Simulation summary

[RPBE] PrNiIn (space group P-62m), (11-21) surface (remark: on the PrNi side of (11−21), with the saddle 0.30 eV below the gas): RPBE energy barrier for dissociative chemisorption of H2S(g) = 0.00 eV